{"formula": "LaCrOTe2", "sg": "Pnma", "xc": "an independent-particle absorption spectrum (r²SCAN, shifted to HSE06's gap)", "remark": "by direct transitions alone, 0.67 eV above the indirect gap", "photon energy at which absorption reaches 1 per μm [eV]": 1.35}
{"formula": "Cu3ZnV4O14", "sg": "P1", "xc": "r²SCAN+U with independent particles and r²SCAN+U's gap, where absorption reaches 1 per μm", "remark": "by direct transitions alone, 0.29 eV above the indirect gap", "photon energy at which absorption reaches 1 per μm [eV]": 2.25}
{"formula": "GePN3", "sg": "Cc", "xc": "r²SCAN with independent particles and HSE06's gap, where absorption reaches 1 per μm", "photon energy at which absorption reaches 1 per μm [eV]": 5.31}
{"formula": "V4O5(PO4)2", "sg": "P1", "case": "gap: HSE06, wavelength: 365, thickness: 500", "xc": "r²SCAN+U with independent particles and HSE06's gap, where absorption reaches 1 per μm", "remark": "by direct transitions alone, 0.10 eV above the indirect gap", "photon energy at which absorption reaches 1 per μm [eV]": 2.73}
{"formula": "ordered Mg0.5Zn0.5O", "sg": "Pna21", "xc": "r²SCAN with independent particles and HSE06's gap, where absorption reaches 1 per μm", "photon energy at which absorption reaches 1 per μm [eV]": 3.89}
{"formula": "Al2MoO6", "sg": "P42/mnm", "xc": "an independent-particle absorption spectrum (r²SCAN, shifted to G0W0's gap)", "remark": "0.89 eV above the gap", "photon energy at which absorption reaches 1 per μm [eV]": 3.38}
{"formula": "Ag2CuAsO4", "sg": "P1", "xc": "r²SCAN with independent particles and HSE06's gap, where absorption reaches 1 per μm", "remark": "by direct transitions alone, 0.61 eV above the indirect gap", "photon energy at which absorption reaches 1 per μm [eV]": 1.66}
{"formula": "Ruddlesden–Popper Ba3Sn2O7", "case": "gap: own, wavelength: 589, thickness: 500", "xc": "r²SCAN with independent particles and r²SCANh's gap, where absorption reaches 1 per μm", "remark": "by direct transitions alone, 0.37 eV above the indirect gap", "photon energy at which absorption reaches 1 per μm [eV]": 3.92}
{"formula": "ScO2", "sg": "C2/m", "xc": "r²SCAN with independent particles and HSE06's gap, where absorption reaches 1 per μm", "remark": "by direct transitions alone, 0.18 eV above the indirect gap", "photon energy at which absorption reaches 1 per μm [eV]": 5.49}
{"formula": "Cs3AlO3", "sg": "P21/c", "case": "gap: HSE06, wavelength: 589, thickness: 500", "xc": "r²SCAN with independent particles and HSE06's gap, where absorption reaches 1 per μm", "remark": "0.46 eV above the gap", "photon energy at which absorption reaches 1 per μm [eV]": 4.29}
{"formula": "Ti2V4O9", "sg": "P-3c1", "xc": "r²SCAN+U with independent particles and r²SCAN+U's gap, where absorption reaches 1 per μm", "photon energy at which absorption reaches 1 per μm [eV]": 0.99}
{"formula": "olivine-type NaLuGeO4", "case": "gap: HSE06, wavelength: 589, thickness: 500", "xc": "r²SCAN with independent particles and HSE06's gap, where absorption reaches 1 per μm", "remark": "by direct transitions alone, 0.16 eV above the indirect gap", "photon energy at which absorption reaches 1 per μm [eV]": 5.79}
{"formula": "orthorhombic MgGeN2", "sg": "Pna21", "xc": "r²SCAN with independent particles and HSE06's gap, where absorption reaches 1 per μm", "photon energy at which absorption reaches 1 per μm [eV]": 4.25}
{"formula": "K2AgRhI6", "sg": "P-3m1", "xc": "r²SCAN+rVV10 with independent particles and HSE06's gap, where absorption reaches 1 per μm", "remark": "by direct transitions alone, 0.18 eV above the indirect gap", "photon energy at which absorption reaches 1 per μm [eV]": 1.86}
{"formula": "delafossite LaCuO2", "sg": "R-3m", "xc": "r²SCAN with independent particles and HSE06's gap, where absorption reaches 1 per μm", "remark": "by direct transitions alone, 0.12 eV above the indirect gap", "photon energy at which absorption reaches 1 per μm [eV]": 4.00}
{"formula": "Na3LiGa4Si8O24", "sg": "P2", "xc": "r²SCAN with independent particles and HSE06's gap, where absorption reaches 1 per μm", "remark": "by direct transitions alone, 0.21 eV above the indirect gap", "photon energy at which absorption reaches 1 per μm [eV]": 6.62}
{"formula": "Tl2CdGeTe4", "sg": "I-42m", "xc": "r²SCAN with independent particles and HSE06's gap, where absorption reaches 1 per μm", "remark": "0.44 eV above the gap", "photon energy at which absorption reaches 1 per μm [eV]": 1.41}
{"formula": "Sr3Y2Ge3O12", "sg": "Ia-3d", "xc": "r²SCAN with independent particles and HSE06's gap, where absorption reaches 1 per μm", "photon energy at which absorption reaches 1 per μm [eV]": 5.26}
{"formula": "ordered As2Te1.5S1.5", "sg": "Pmc21", "xc": "r²SCAN with independent particles and HSE06's gap, where absorption reaches 1 per μm", "remark": "by direct transitions alone, 0.04 eV above the indirect gap", "photon energy at which absorption reaches 1 per μm [eV]": 0.43}
{"formula": "Y3InSe6", "sg": "Cmc21", "xc": "r²SCAN with independent particles and HSE06's gap, where absorption reaches 1 per μm", "remark": "by direct transitions alone, 0.34 eV above the indirect gap", "photon energy at which absorption reaches 1 per μm [eV]": 2.65}
{"formula": "SrSn3S4", "sg": "R3m", "case": "gap: HSE06, wavelength: 589, thickness: 500", "xc": "r²SCAN with independent particles and HSE06's gap, where absorption reaches 1 per μm", "photon energy at which absorption reaches 1 per μm [eV]": 1.51}
{"formula": "K3Lu(PO4)2", "sg": "P-3", "case": "gap: HSE06, wavelength: 589, thickness: 500", "xc": "r²SCAN with independent particles and HSE06's gap, where absorption reaches 1 per μm", "remark": "0.98 eV above the gap", "photon energy at which absorption reaches 1 per μm [eV]": 7.91}
{"formula": "stannite Cu2ZnGeS4", "case": "gap: own, wavelength: 589, thickness: 500", "xc": "r²SCAN with independent particles and r²SCANh's gap, where absorption reaches 1 per μm", "photon energy at which absorption reaches 1 per μm [eV]": 1.58}
{"formula": "Cs2P2S6", "sg": "Immm", "xc": "r²SCAN with independent particles and HSE06's gap, where absorption reaches 1 per μm", "remark": "by direct transitions alone, 0.23 eV above the indirect gap", "photon energy at which absorption reaches 1 per μm [eV]": 3.05}